Relaxed structures from a DFT study of Ge on Si's site at the threading edge (a-type) dislocation in SiC (P63mc)

They can include metastable forms and reference structures, such as a clean host or a free molecule. Learned potentials proposed many of the starting structures, and made any amorphous part.

The defect in the dipole's cell (C240GeSi239, charge +1, net moment 1 μB), relaxed in r2SCAN:
480
Lattice="13.9724 -16.1839 0.0157 16.7774 16.1839 -0.0009 0 0 10.0766" pbc="T T T"
Si 3.007 -3.271 0.005
Si 8.902 -3.33 0.008
Si 11.85 -3.2 0.008
Si 9.946 -0.523 0.007
Si 12.96 -0.447 0.007
Si 16.019 -0.391 0.01
Si 19.168 -0.267 0.047
Si 4.05 2.109 0.01
Si 7.65 2.099 0.023
Si 10.85 2.243 0.004
Si 9.011 4.914 0.002
Si 4.805 -0.773 0.076
Si 7.111 -0.801 0.111
C 5.957 -3.473 1.848
C 19.729 2.582 1.849
C 14.845 -13.966 1.898
C 13.498 -11.274 1.896
C 16.63 -11.312 1.907
C 10.433 -11.246 1.887
C 9.001 -8.591 1.882
C 12.04 -8.603 1.891
C 15.117 -8.59 1.9
C 18.233 -8.567 1.906
C 21.332 -8.538 1.909
C 7.483 -6.009 1.875
C 10.504 -5.961 1.886
C 13.53 -5.904 1.895
C 16.615 -5.848 1.899
C 19.752 -5.736 1.91
C 22.89 -5.746 1.905
C 8.906 -3.363 1.884
C 3.02 -3.266 1.886
C 11.852 -3.223 1.896
C 14.885 -3.167 1.899
C 18.013 -3.067 1.903
C 24.598 -3.069 1.903
C 21.342 -2.974 1.876
C 7.295 -0.755 1.938
C 4.675 -0.682 1.926
C 1.833 -0.494 1.874
C 10.035 -0.543 1.886
C 12.976 -0.456 1.892
C 15.993 -0.394 1.899
C 26.52 -0.408 1.898
C 29.585 -0.443 1.896
C 23.454 -0.263 1.883
C 18.976 -0.166 1.889
C 4.109 2.097 1.896
C 7.51 2.06 1.904
C 10.781 2.215 1.895
C 13.886 2.298 1.887
C 25.501 2.319 1.878
C 28.516 2.253 1.89
C 16.863 2.39 1.87
C 22.613 2.51 1.852
C 5.822 4.816 1.893
C 8.98 4.889 1.901
C 12.105 4.977 1.893
C 15.16 5.035 1.884
C 24.203 5.037 1.874
C 18.154 5.11 1.875
C 21.182 5.137 1.879
C 22.724 7.649 1.877
C 10.468 7.678 1.893
C 13.562 7.701 1.887
C 16.61 7.719 1.882
C 19.65 7.693 1.878
C 21.199 10.215 1.874
C 18.175 10.33 1.882
C 12.051 10.393 1.887
C 15.135 10.379 1.884
C 16.814 13.032 1.885
C 13.757 13.065 1.886
Si 13.212 -14.859 2.525
Si 11.924 -12.159 2.524
Si 15.02 -12.184 2.523
Si 10.503 -9.488 2.523
Si 13.566 -9.494 2.525
Si 16.67 -9.496 2.526
Si 19.789 -9.51 2.525
Si 9.001 -6.856 2.522
Si 5.947 -6.817 2.521
Si 12.029 -6.837 2.524
Si 15.091 -6.789 2.525
Si 18.208 -6.721 2.526
Si 21.322 -6.68 2.529
Si 7.453 -4.294 2.515
Si 4.448 -4.25 2.514
Si 10.419 -4.211 2.522
Si 13.408 -4.121 2.524
Si 16.501 -4.045 2.525
Si 26.131 -4.001 2.531
Si 19.705 -3.869 2.533
Si 22.951 -3.916 2.532
Si 5.976 -1.773 2.51
Si 8.726 -1.619 2.522
Si 3.189 -1.505 2.533
Si 11.571 -1.439 2.521
Si 14.561 -1.381 2.517
Si 17.667 -1.285 2.51
Si 24.891 -1.297 2.535
Si 27.996 -1.345 2.53
Si 5.72 0.973 2.47
Si 9.286 1.178 2.506
Si 2.372 1.255 2.504
Si 12.44 1.32 2.515
Si 15.475 1.388 2.512
Si 26.929 1.362 2.524
Si 18.405 1.528 2.497
Si 23.951 1.472 2.525
Si 4.211 3.913 2.501
Si 7.422 3.896 2.501
Si 10.594 4.02 2.511
Si 13.682 4.091 2.516
Si 25.658 4.083 2.52
Si 16.7 4.161 2.513
Si 19.676 4.3 2.525
Si 22.67 4.25 2.527
Si 8.929 6.725 2.516
Si 12.034 6.782 2.517
Si 15.1 6.812 2.518
Si 18.127 6.847 2.52
Si 24.237 6.772 2.521
Si 21.181 6.853 2.523
Si 19.664 9.417 2.52
Si 10.476 9.501 2.515
Si 13.584 9.488 2.517
Si 16.638 9.474 2.519
Si 15.253 12.15 2.517
Si 18.265 12.08 2.52
Si 17.06 14.805 2.515
Ge 21.631 -1.082 2.568
Si 21.148 1.848 2.641
C 5.955 -1.863 4.327
C 13.261 -14.865 4.424
C 11.944 -12.168 4.419
C 15.038 -12.187 4.423
C 10.508 -9.499 4.414
C 13.574 -9.501 4.421
C 16.677 -9.496 4.428
C 19.792 -9.52 4.434
C 9.002 -6.87 4.405
C 5.943 -6.83 4.401
C 12.028 -6.849 4.415
C 15.089 -6.795 4.425
C 18.213 -6.718 4.434
C 21.324 -6.684 4.436
C 4.441 -4.279 4.386
C 7.454 -4.326 4.391
C 10.416 -4.238 4.405
C 13.388 -4.135 4.419
C 16.487 -4.048 4.43
C 26.155 -4.011 4.432
C 22.964 -3.923 4.445
C 19.72 -3.833 4.443
C 8.751 -1.696 4.401
C 3.232 -1.527 4.407
C 11.525 -1.467 4.415
C 14.5 -1.406 4.414
C 28.055 -1.357 4.422
C 17.595 -1.321 4.399
C 24.965 -1.305 4.421
C 5.663 1.056 4.416
C 9.261 1.178 4.423
C 2.41 1.259 4.415
C 12.386 1.308 4.42
C 26.978 1.349 4.417
C 15.413 1.379 4.416
C 23.989 1.435 4.408
C 18.32 1.557 4.403
C 21.152 1.656 4.387
C 4.215 3.923 4.411
C 7.413 3.869 4.415
C 10.579 4.009 4.416
C 13.662 4.077 4.416
C 25.668 4.066 4.414
C 16.679 4.154 4.41
C 22.676 4.219 4.402
C 19.666 4.263 4.402
C 8.922 6.712 4.419
C 12.029 6.771 4.417
C 15.095 6.802 4.412
C 18.123 6.833 4.404
C 21.177 6.836 4.399
C 24.238 6.762 4.405
C 19.661 9.403 4.398
C 10.478 9.492 4.42
C 13.591 9.479 4.414
C 16.644 9.464 4.406
C 15.279 12.139 4.409
C 18.284 12.068 4.4
C 17.113 14.789 4.41
C 21.918 -1.228 4.459
Si 14.879 -13.971 5.046
Si 10.447 -11.258 5.044
Si 13.513 -11.282 5.043
Si 16.636 -11.317 5.04
Si 9.003 -8.599 5.043
Si 12.042 -8.614 5.043
Si 15.117 -8.598 5.044
Si 18.234 -8.578 5.046
Si 21.331 -8.553 5.048
Si 7.479 -6.028 5.041
Si 10.497 -5.979 5.043
Si 13.518 -5.918 5.044
Si 16.605 -5.86 5.047
Si 19.756 -5.746 5.046
Si 5.952 -3.52 5.045
Si 8.894 -3.42 5.048
Si 3.046 -3.281 5.034
Si 11.819 -3.243 5.043
Si 14.848 -3.184 5.045
Si 4.788 -0.701 5.001
Si 12.89 -0.468 5.05
Si 26.601 -0.417 5.044
Si 23.519 -0.309 5.037
Si 7.495 2.016 5.039
Si 4.109 2.11 5.022
Si 10.747 2.21 5.04
Si 28.556 2.243 5.046
Si 13.833 2.29 5.045
Si 25.534 2.299 5.047
Si 19.739 2.532 5.049
Si 22.619 2.471 5.039
Si 5.819 4.803 5.031
Si 8.967 4.865 5.028
Si 12.088 4.966 5.035
Si 15.142 5.032 5.04
Si 24.209 5.029 5.044
Si 18.15 5.101 5.044
Si 21.182 5.116 5.035
Si 22.72 7.638 5.04
Si 10.467 7.664 5.034
Si 13.562 7.694 5.037
Si 16.611 7.713 5.038
Si 19.65 7.684 5.038
Si 21.196 10.201 5.039
Si 18.186 10.324 5.036
Si 12.066 10.384 5.036
Si 15.15 10.372 5.036
Si 16.849 13.023 5.035
Si 13.798 13.058 5.034
Si 22.9 -5.763 5.051
Si 17.992 -3.085 5.054
Si 24.644 -3.074 5.051
Si 21.397 -2.948 5.087
Si 7.264 -1.018 5.096
Si 9.957 -0.56 5.064
Si 1.913 -0.503 5.056
Si 29.656 -0.451 5.052
Si 15.85 -0.377 5.055
Si 18.625 -0.071 5.136
Si 16.796 2.409 5.056
C 14.866 -13.967 6.94
C 13.505 -11.27 6.933
C 16.628 -11.308 6.935
C 10.441 -11.244 6.929
C 9.007 -8.576 6.922
C 12.041 -8.595 6.93
C 15.116 -8.587 6.936
C 18.234 -8.578 6.944
C 21.333 -8.548 6.946
C 7.484 -5.997 6.915
C 10.495 -5.945 6.924
C 13.521 -5.898 6.933
C 16.612 -5.851 6.943
C 19.749 -5.745 6.945
C 22.878 -5.734 6.95
C 5.952 -3.497 6.906
C 3.039 -3.279 6.903
C 8.869 -3.348 6.914
C 11.815 -3.218 6.927
C 14.86 -3.165 6.934
C 18.001 -3.074 6.946
C 24.595 -3.061 6.947
C 5.131 -0.783 6.875
C 6.77 -0.806 6.889
C 2.035 -0.508 6.938
C 9.805 -0.547 6.941
C 12.869 -0.465 6.934
C 29.678 -0.45 6.939
C 15.907 -0.408 6.933
C 26.6 -0.418 6.933
C 18.94 -0.31 6.904
C 23.554 -0.331 6.914
C 4.108 2.115 6.926
C 7.585 2.091 6.936
C 10.795 2.231 6.935
C 28.543 2.249 6.934
C 13.876 2.296 6.935
C 25.522 2.307 6.93
C 16.865 2.369 6.936
C 19.744 2.577 6.905
C 22.634 2.551 6.897
C 5.831 4.797 6.932
C 8.995 4.902 6.924
C 12.109 4.987 6.928
C 15.164 5.035 6.927
C 18.16 5.118 6.919
C 24.21 5.06 6.92
C 21.183 5.175 6.901
C 10.469 7.685 6.929
C 13.566 7.707 6.927
C 16.613 7.727 6.92
C 19.647 7.711 6.913
C 22.724 7.672 6.915
C 21.196 10.224 6.912
C 18.181 10.339 6.915
C 12.052 10.4 6.929
C 15.144 10.387 6.923
C 16.845 13.034 6.918
C 13.777 13.068 6.923
C 21.304 -2.88 6.974
Si 4.577 -2.492 7.545
Si 20.121 0.898 7.55
Si 22.335 0.852 7.54
Si 21.199 3.484 7.55
Si 16.522 -13.111 7.569
Si 13.359 -13.048 7.567
Si 11.993 -10.367 7.564
Si 15.083 -10.391 7.564
Si 18.228 -10.434 7.567
Si 8.969 -10.309 7.564
Si 7.49 -7.71 7.562
Si 10.523 -7.7 7.564
Si 13.567 -7.69 7.564
Si 16.66 -7.674 7.565
Si 19.774 -7.617 7.567
Si 22.876 -7.589 7.57
Si 5.956 -5.18 7.563
Si 8.962 -5.094 7.567
Si 11.967 -5.004 7.563
Si 15.021 -4.968 7.564
Si 18.131 -4.895 7.566
Si 24.487 -4.863 7.567
Si 21.308 -4.787 7.572
Si 7.34 -2.544 7.569
Si 10.244 -2.329 7.564
Si 13.253 -2.257 7.563
Si 16.326 -2.204 7.565
Si 26.255 -2.189 7.566
Si 19.511 -2.085 7.56
Si 23.076 -2.078 7.571
Si 3.756 0.341 7.566
Si 8.086 0.338 7.586
Si 0.56 0.447 7.559
Si 11.229 0.454 7.57
Si 14.282 0.519 7.573
Si 25.165 0.544 7.564
Si 28.21 0.482 7.568
Si 17.274 0.614 7.589
Si 5.839 2.926 7.569
Si 9.124 3.094 7.558
Si 12.275 3.197 7.562
Si 27.078 3.177 7.565
Si 15.314 3.265 7.569
Si 24.136 3.331 7.559
Si 18.255 3.393 7.564
Si 7.388 5.773 7.554
Si 10.519 5.864 7.555
Si 13.612 5.922 7.558
Si 16.642 5.979 7.56
Si 19.661 5.999 7.56
Si 22.718 5.961 7.56
Si 21.189 8.514 7.559
Si 12.02 8.6 7.555
Si 15.097 8.617 7.557
Si 18.142 8.597 7.557
Si 19.727 11.162 7.556
Si 13.633 11.289 7.554
Si 16.703 11.266 7.554
Si 18.422 13.903 7.554
Si 15.38 13.962 7.552
C 8.956 -10.304 9.445
C 7.493 -7.695 9.441
C 5.961 -5.15 9.434
C 8.98 -5.076 9.449
C 4.521 -2.477 9.428
C 7.399 -2.502 9.435
C 3.565 0.369 9.434
C 8.287 0.377 9.442
C 20.41 0.89 9.434
C 22.042 0.863 9.429
C 15.365 3.275 9.45
C 24.101 3.332 9.43
C 18.297 3.391 9.429
C 21.201 3.531 9.416
C 16.656 5.981 9.444
C 19.664 6.014 9.438
C 22.72 5.977 9.437
C 21.194 8.525 9.44
C 15.095 8.623 9.449
C 18.138 8.603 9.444
C 19.713 11.167 9.444
C 13.614 11.297 9.45
C 16.685 11.275 9.448
C 18.371 13.915 9.445
C 15.329 13.97 9.447
C 14.432 -15.724 9.458
C 16.492 -13.101 9.472
C 13.32 -13.038 9.461
C 11.979 -10.358 9.456
C 15.072 -10.382 9.466
C 18.229 -10.432 9.473
C 10.525 -7.692 9.451
C 13.569 -7.678 9.46
C 16.665 -7.665 9.467
C 19.774 -7.603 9.473
C 22.876 -7.581 9.474
C 11.984 -4.985 9.457
C 15.041 -4.951 9.462
C 18.146 -4.877 9.468
C 24.471 -4.855 9.468
C 21.308 -4.783 9.472
C 10.298 -2.303 9.453
C 13.309 -2.238 9.459
C 16.383 -2.183 9.465
C 26.203 -2.183 9.466
C 19.569 -2.063 9.477
C 23.016 -2.08 9.475
C 11.346 0.476 9.452
C 14.393 0.531 9.459
C 28.123 0.491 9.46
C 17.448 0.607 9.458
C 25.032 0.556 9.456
C 5.845 2.887 9.467
C 9.161 3.11 9.466
C 12.322 3.211 9.458
C 27.038 3.189 9.45
C 7.39 5.777 9.461
C 10.533 5.875 9.459
C 13.629 5.931 9.452
C 12.018 8.608 9.454
Si 14.815 -13.962 10.085
Si 13.485 -11.264 10.083
Si 16.612 -11.304 10.087
Si 10.423 -11.234 10.08
Si 8.999 -8.568 10.08
Si 12.036 -8.588 10.082
Si 15.111 -8.581 10.083
Si 18.232 -8.575 10.084
Si 21.333 -8.542 10.087
Si 7.484 -5.974 10.08
Si 10.503 -5.937 10.082
Si 13.53 -5.886 10.082
Si 16.62 -5.842 10.081
Si 19.749 -5.749 10.085
Si 22.882 -5.738 10.082
Si 5.953 -3.433 10.063
Si 14.894 -3.15 10.082
Si 18.032 -3.058 10.079
Si 24.57 -3.049 10.082
Si 21.311 -2.923 10.06
Si 1.903 -0.496 10.068
Si 26.499 -0.402 10.085
Si 29.594 -0.44 10.086
Si 23.347 -0.282 10.086
Si 13.933 2.311 10.078
Si 25.47 2.321 10.075
Si 28.493 2.258 10.082
Si 16.931 2.384 10.071
Si 22.573 2.542 10.058
Si 19.819 2.57 10.058
Si 5.83 4.795 10.071
Si 12.13 4.999 10.077
Si 15.185 5.049 10.076
Si 18.184 5.124 10.074
Si 24.192 5.061 10.074
Si 21.188 5.197 10.083
Si 10.476 7.692 10.073
Si 13.571 7.717 10.074
Si 16.618 7.733 10.076
Si 19.651 7.727 10.079
Si 22.729 7.686 10.078
Si 21.201 10.246 10.077
Si 18.171 10.345 10.077
Si 12.045 10.409 10.07
Si 15.134 10.395 10.074
Si 16.809 13.046 10.076
Si 13.744 13.08 10.072

The defect in the dipole's cell (C240GeSi239, charge -2), relaxed in r2SCAN:
480
Lattice="13.9724 -16.1839 0.0157 16.7774 16.1839 -0.0009 0 0 10.0766" pbc="T T T"
Si 7.482 -5.981 0.006
Si 3.005 -3.276 0.007
Si 8.9 -3.331 0.01
Si 11.85 -3.196 0.008
Si 18.036 -3.036 0.011
Si 24.566 -3.041 0.016
Si 9.943 -0.521 0.006
Si 12.959 -0.442 0.006
Si 16.019 -0.38 0.011
Si 26.505 -0.4 0.016
Si 23.369 -0.285 0.039
Si 4.052 2.112 0.009
Si 7.649 2.102 0.021
Si 22.566 2.52 0.014
Si 21.185 5.174 0.014
Si 19.651 7.712 0.005
Si 16.808 13.043 0.001
Si 13.741 13.081 -0.001
Si 4.802 -0.776 0.077
Si 7.106 -0.802 0.111
Si 19.141 -0.252 0.103
C 14.853 -13.964 1.898
C 13.5 -11.272 1.896
C 16.632 -11.309 1.906
C 10.434 -11.247 1.889
C 8.997 -8.597 1.885
C 12.038 -8.604 1.892
C 15.117 -8.586 1.899
C 18.233 -8.559 1.904
C 21.331 -8.531 1.907
C 7.48 -6.014 1.878
C 10.499 -5.963 1.888
C 13.525 -5.905 1.895
C 16.612 -5.842 1.898
C 19.754 -5.715 1.91
C 22.89 -5.731 1.907
C 5.953 -3.479 1.851
C 8.899 -3.364 1.886
C 3.02 -3.271 1.888
C 11.842 -3.224 1.897
C 14.871 -3.168 1.898
C 17.997 -3.053 1.905
C 24.616 -3.073 1.908
C 21.35 -2.913 1.888
C 7.282 -0.758 1.939
C 4.671 -0.688 1.926
C 1.84 -0.495 1.875
C 10.017 -0.543 1.885
C 12.943 -0.454 1.889
C 15.925 -0.398 1.892
C 26.574 -0.412 1.901
C 29.608 -0.445 1.897
C 23.583 -0.282 1.88
C 18.847 -0.143 1.907
C 4.112 2.097 1.895
C 7.507 2.061 1.903
C 10.772 2.219 1.893
C 13.873 2.3 1.882
C 25.518 2.32 1.88
C 28.527 2.253 1.891
C 16.842 2.401 1.864
C 19.749 2.532 1.853
C 22.599 2.473 1.874
C 5.821 4.821 1.891
C 8.976 4.893 1.9
C 12.1 4.979 1.89
C 15.156 5.038 1.882
C 24.193 5.022 1.881
C 18.163 5.092 1.877
C 21.183 5.117 1.883
C 22.721 7.639 1.88
C 10.466 7.682 1.892
C 13.562 7.7 1.887
C 16.613 7.711 1.883
C 19.651 7.682 1.881
C 21.198 10.209 1.876
C 18.177 10.324 1.884
C 12.054 10.39 1.888
C 15.139 10.374 1.886
C 16.819 13.028 1.888
C 13.767 13.06 1.889
Si 13.216 -14.86 2.525
Si 11.922 -12.161 2.524
Si 15.022 -12.181 2.522
Si 10.5 -9.493 2.524
Si 13.566 -9.492 2.525
Si 16.673 -9.486 2.524
Si 19.79 -9.497 2.523
Si 8.998 -6.865 2.524
Si 5.944 -6.831 2.524
Si 12.028 -6.837 2.524
Si 15.094 -6.781 2.524
Si 18.215 -6.697 2.525
Si 21.322 -6.655 2.528
Si 4.446 -4.259 2.516
Si 7.45 -4.3 2.517
Si 10.416 -4.212 2.523
Si 13.406 -4.117 2.524
Si 16.504 -4.026 2.526
Si 26.128 -4.001 2.534
Si 22.933 -3.869 2.542
Si 19.716 -3.807 2.537
Si 5.968 -1.78 2.512
Si 8.717 -1.617 2.522
Si 3.188 -1.51 2.533
Si 11.556 -1.436 2.521
Si 14.533 -1.375 2.519
Si 17.615 -1.252 2.528
Si 24.933 -1.292 2.536
Si 28.018 -1.346 2.53
Si 5.725 0.967 2.468
Si 9.288 1.183 2.504
Si 2.375 1.254 2.503
Si 12.438 1.321 2.513
Si 15.472 1.384 2.511
Si 26.934 1.356 2.525
Si 18.387 1.521 2.499
Si 23.959 1.455 2.518
Si 4.214 3.917 2.498
Si 7.422 3.901 2.499
Si 10.593 4.024 2.509
Si 13.683 4.088 2.513
Si 16.699 4.149 2.511
Si 25.652 4.074 2.521
Si 19.689 4.236 2.525
Si 22.655 4.189 2.532
Si 8.927 6.734 2.513
Si 12.032 6.783 2.515
Si 15.099 6.806 2.517
Si 18.131 6.823 2.52
Si 21.18 6.825 2.526
Si 24.23 6.75 2.523
Si 19.663 9.402 2.522
Si 10.469 9.512 2.516
Si 13.582 9.486 2.517
Si 16.638 9.463 2.52
Si 15.254 12.145 2.519
Si 18.265 12.072 2.522
Si 17.068 14.803 2.516
Ge 21.696 -0.888 2.584
Si 21.137 1.56 2.595
C 5.954 -1.866 4.329
C 13.262 -14.865 4.425
C 11.944 -12.169 4.42
C 15.038 -12.185 4.422
C 10.507 -9.501 4.416
C 13.574 -9.499 4.421
C 16.677 -9.491 4.427
C 19.791 -9.515 4.433
C 9.001 -6.873 4.408
C 5.943 -6.834 4.404
C 12.026 -6.849 4.416
C 15.088 -6.789 4.425
C 18.213 -6.709 4.433
C 21.324 -6.677 4.436
C 4.441 -4.283 4.389
C 7.452 -4.328 4.393
C 10.412 -4.238 4.406
C 13.384 -4.132 4.42
C 16.483 -4.037 4.43
C 26.16 -4.011 4.435
C 19.721 -3.819 4.443
C 8.748 -1.695 4.402
C 3.231 -1.53 4.408
C 11.522 -1.463 4.416
C 14.499 -1.395 4.416
C 28.058 -1.356 4.426
C 17.581 -1.275 4.418
C 24.959 -1.301 4.429
C 5.659 1.052 4.414
C 9.258 1.179 4.422
C 2.41 1.258 4.415
C 12.38 1.31 4.418
C 26.975 1.349 4.42
C 15.407 1.371 4.414
C 23.971 1.425 4.41
C 18.316 1.566 4.396
C 21.104 1.682 4.388
C 4.215 3.925 4.409
C 7.411 3.872 4.413
C 10.577 4.01 4.414
C 13.659 4.073 4.413
C 25.665 4.061 4.415
C 16.672 4.152 4.408
C 22.671 4.213 4.408
C 19.654 4.287 4.402
C 8.921 6.715 4.417
C 12.029 6.768 4.415
C 15.092 6.802 4.411
C 18.116 6.837 4.404
C 21.178 6.834 4.403
C 24.238 6.757 4.409
C 19.661 9.399 4.401
C 10.484 9.484 4.42
C 13.592 9.478 4.415
C 16.643 9.464 4.408
C 15.281 12.138 4.411
C 18.284 12.065 4.402
C 17.115 14.788 4.412
C 22.974 -3.943 4.45
C 21.835 -1.203 4.48
Si 14.875 -13.971 5.045
Si 10.437 -11.265 5.044
Si 13.509 -11.282 5.042
Si 16.636 -11.311 5.038
Si 8.997 -8.607 5.044
Si 12.039 -8.615 5.043
Si 15.117 -8.59 5.042
Si 18.235 -8.561 5.043
Si 21.331 -8.536 5.044
Si 7.477 -6.034 5.043
Si 10.495 -5.98 5.044
Si 13.518 -5.912 5.043
Si 16.609 -5.84 5.044
Si 22.908 -5.752 5.047
Si 19.759 -5.709 5.04
Si 5.95 -3.524 5.047
Si 8.892 -3.42 5.049
Si 3.044 -3.286 5.035
Si 11.82 -3.239 5.042
Si 14.85 -3.169 5.041
Si 24.633 -3.069 5.048
Si 17.991 -3.034 5.044
Si 4.787 -0.703 5.001
Si 12.906 -0.47 5.045
Si 15.923 -0.4 5.038
Si 26.583 -0.423 5.044
Si 23.441 -0.335 5.031
Si 18.964 -0.115 4.968
Si 7.502 2.02 5.038
Si 4.108 2.111 5.02
Si 10.753 2.21 5.037
Si 28.545 2.239 5.046
Si 13.847 2.278 5.039
Si 25.506 2.284 5.045
Si 16.815 2.383 5.045
Si 22.572 2.446 5.027
Si 19.72 2.545 5.031
Si 5.82 4.812 5.028
Si 8.97 4.872 5.026
Si 12.094 4.963 5.032
Si 15.147 5.023 5.036
Si 24.195 5.014 5.043
Si 18.144 5.096 5.039
Si 21.175 5.102 5.032
Si 22.717 7.628 5.042
Si 10.471 7.667 5.032
Si 13.563 7.692 5.035
Si 16.61 7.709 5.037
Si 19.648 7.673 5.038
Si 21.195 10.193 5.041
Si 18.185 10.317 5.037
Si 12.065 10.386 5.036
Si 15.149 10.371 5.037
Si 16.847 13.02 5.036
Si 13.794 13.059 5.034
Si 21.421 -2.892 5.056
Si 7.263 -1.017 5.097
Si 9.96 -0.56 5.063
Si 1.911 -0.505 5.056
Si 29.651 -0.454 5.053
C 14.868 -13.965 6.94
C 13.505 -11.269 6.933
C 16.629 -11.304 6.934
C 10.441 -11.246 6.93
C 9.005 -8.579 6.925
C 12.04 -8.595 6.931
C 15.116 -8.583 6.936
C 18.234 -8.57 6.942
C 21.332 -8.541 6.944
C 7.483 -6 6.918
C 10.493 -5.945 6.926
C 13.519 -5.895 6.934
C 16.612 -5.843 6.942
C 19.751 -5.734 6.943
C 5.951 -3.5 6.909
C 3.038 -3.282 6.905
C 8.867 -3.349 6.915
C 11.812 -3.216 6.927
C 14.857 -3.161 6.934
C 18 -3.063 6.944
C 24.6 -3.061 6.949
C 5.129 -0.785 6.876
C 6.768 -0.808 6.889
C 2.036 -0.509 6.938
C 9.802 -0.546 6.94
C 12.866 -0.462 6.932
C 15.906 -0.409 6.924
C 26.606 -0.417 6.934
C 29.682 -0.45 6.941
C 18.944 -0.304 6.867
C 23.56 -0.331 6.921
C 4.108 2.115 6.924
C 7.584 2.092 6.935
C 10.793 2.232 6.933
C 28.545 2.249 6.934
C 13.872 2.295 6.93
C 25.521 2.305 6.93
C 16.861 2.364 6.928
C 22.631 2.544 6.899
C 19.738 2.579 6.906
C 5.83 4.802 6.93
C 8.993 4.905 6.922
C 12.108 4.987 6.925
C 15.162 5.033 6.924
C 18.155 5.116 6.918
C 24.208 5.054 6.923
C 21.181 5.168 6.904
C 10.469 7.685 6.928
C 13.565 7.706 6.926
C 16.611 7.725 6.921
C 19.646 7.705 6.915
C 22.723 7.667 6.918
C 21.195 10.22 6.914
C 18.181 10.335 6.917
C 12.054 10.399 6.93
C 15.145 10.386 6.925
C 16.846 13.032 6.92
C 13.779 13.068 6.925
C 22.882 -5.734 6.95
C 21.315 -2.877 6.967
Si 4.576 -2.495 7.546
Si 17.316 0.589 7.549
Si 20.114 0.886 7.549
Si 16.522 -13.107 7.567
Si 13.355 -13.048 7.565
Si 11.988 -10.368 7.564
Si 15.082 -10.386 7.563
Si 18.229 -10.422 7.564
Si 8.961 -10.318 7.566
Si 7.487 -7.718 7.564
Si 10.52 -7.703 7.565
Si 13.566 -7.686 7.563
Si 16.662 -7.661 7.564
Si 19.777 -7.596 7.563
Si 22.877 -7.576 7.569
Si 5.954 -5.186 7.564
Si 8.96 -5.096 7.568
Si 11.967 -5.001 7.563
Si 15.024 -4.957 7.562
Si 18.136 -4.871 7.563
Si 24.485 -4.856 7.569
Si 21.312 -4.757 7.57
Si 7.339 -2.546 7.57
Si 10.245 -2.328 7.564
Si 13.258 -2.251 7.561
Si 16.333 -2.189 7.56
Si 26.249 -2.187 7.568
Si 23.07 -2.071 7.574
Si 19.513 -2.044 7.553
Si 3.755 0.341 7.565
Si 8.087 0.339 7.585
Si 0.559 0.446 7.559
Si 11.235 0.455 7.567
Si 14.301 0.514 7.563
Si 25.157 0.538 7.563
Si 28.206 0.479 7.568
Si 22.328 0.844 7.551
Si 5.84 2.932 7.567
Si 9.127 3.097 7.556
Si 12.282 3.194 7.558
Si 27.069 3.171 7.564
Si 15.324 3.253 7.562
Si 24.123 3.317 7.563
Si 18.254 3.379 7.563
Si 21.192 3.466 7.555
Si 7.389 5.784 7.551
Si 10.522 5.867 7.553
Si 13.616 5.918 7.556
Si 22.712 5.947 7.563
Si 16.643 5.969 7.56
Si 19.659 5.983 7.561
Si 21.187 8.504 7.56
Si 12.02 8.602 7.555
Si 15.097 8.613 7.557
Si 18.142 8.588 7.558
Si 19.726 11.155 7.557
Si 13.631 11.29 7.555
Si 16.702 11.262 7.556
Si 18.42 13.901 7.555
Si 15.377 13.961 7.554
C 8.953 -10.309 9.448
C 7.49 -7.699 9.444
C 5.959 -5.153 9.436
C 4.519 -2.48 9.429
C 7.395 -2.504 9.437
C 3.568 0.37 9.434
C 8.278 0.377 9.442
C 11.335 0.478 9.449
C 17.435 0.611 9.434
C 22.044 0.846 9.446
C 20.406 0.873 9.442
C 27.043 3.189 9.449
C 15.359 3.276 9.442
C 24.097 3.323 9.436
C 18.296 3.386 9.43
C 21.202 3.517 9.422
C 16.656 5.977 9.445
C 19.664 6.006 9.44
C 22.718 5.969 9.441
C 21.193 8.52 9.442
C 15.096 8.62 9.45
C 18.139 8.598 9.446
C 19.713 11.163 9.447
C 16.687 11.272 9.45
C 18.373 13.913 9.447
C 15.334 13.969 9.449
C 14.44 -15.723 9.458
C 16.496 -13.098 9.47
C 13.325 -13.035 9.46
C 11.979 -10.357 9.456
C 15.073 -10.378 9.465
C 18.229 -10.427 9.471
C 10.522 -7.694 9.453
C 13.568 -7.676 9.46
C 16.664 -7.659 9.466
C 19.774 -7.595 9.471
C 22.876 -7.576 9.473
C 8.976 -5.078 9.451
C 11.98 -4.985 9.458
C 15.038 -4.947 9.461
C 18.144 -4.869 9.467
C 24.475 -4.853 9.47
C 21.31 -4.77 9.473
C 10.292 -2.303 9.454
C 13.302 -2.236 9.458
C 16.376 -2.179 9.463
C 26.21 -2.181 9.469
C 19.563 -2.051 9.484
C 23.027 -2.078 9.48
C 14.379 0.535 9.452
C 28.136 0.492 9.459
C 25.052 0.56 9.451
C 5.843 2.89 9.465
C 9.155 3.113 9.463
C 12.316 3.213 9.454
C 7.389 5.782 9.458
C 10.53 5.877 9.457
C 13.626 5.931 9.45
C 12.018 8.609 9.453
C 13.616 11.296 9.452
Si 14.817 -13.96 10.085
Si 13.485 -11.262 10.083
Si 16.614 -11.298 10.085
Si 10.419 -11.238 10.082
Si 8.996 -8.576 10.083
Si 12.035 -8.588 10.082
Si 15.114 -8.574 10.082
Si 18.235 -8.562 10.082
Si 21.332 -8.529 10.085
Si 10.502 -5.939 10.083
Si 13.533 -5.881 10.082
Si 16.625 -5.827 10.081
Si 19.753 -5.726 10.088
Si 22.875 -5.72 10.087
Si 5.95 -3.438 10.065
Si 14.897 -3.139 10.084
Si 21.305 -2.888 10.086
Si 1.905 -0.497 10.068
Si 29.597 -0.44 10.088
Si 10.851 2.245 10.078
Si 13.936 2.309 10.074
Si 25.467 2.316 10.079
Si 28.492 2.257 10.082
Si 16.933 2.371 10.067
Si 19.819 2.548 10.078
Si 5.831 4.803 10.068
Si 9.009 4.92 10.076
Si 12.13 4.999 10.074
Si 15.186 5.041 10.074
Si 24.185 5.044 10.083
Si 18.186 5.106 10.08
Si 10.473 7.697 10.072
Si 13.569 7.714 10.074
Si 16.618 7.723 10.077
Si 22.725 7.671 10.082
Si 21.199 10.237 10.08
Si 18.17 10.336 10.079
Si 12.04 10.412 10.072
Si 15.132 10.391 10.075
